[r2SCAN] orthorhombic K3NO4 in Pnma, no. 62 (remark: without LO-TO splitting): top zone-centre optical mode = 962 cm⁻¹
[r2SCAN+rVV10] tetragonal ordered Cs2Te0.5Se0.5 in P4/mmm, no. 123 (remark: without LO-TO splitting): top zone-centre optical mode = 97 cm⁻¹
[r2SCAN+rVV10] Mg2Al2Se3S2 in P-3m1 (remark: without LO-TO splitting): top zone-centre optical mode = 577 cm⁻¹
[r2SCAN] trigonal K2Ga2O7B2 in P321, no. 150 (remark: without LO-TO splitting): top zone-centre optical mode = 1366 cm⁻¹
[r2SCAN+rVV10] monoclinic Pb2TlCl5 in P21/c, no. 14 (remark: without LO-TO splitting): top zone-centre optical mode = 219 cm⁻¹
[r2SCAN] Na2ZnGeO4 in Pc (remark: without LO-TO splitting): top zone-centre optical mode = 776 cm⁻¹
[r2SCAN] PtAlO4 in I41md (remark: without LO-TO splitting): top zone-centre optical mode = 779 cm⁻¹
[r2SCAN+rVV10] monoclinic SnZnCu2Te2Se2 in C2, no. 5 (remark: without LO-TO splitting): top zone-centre optical mode = 217 cm⁻¹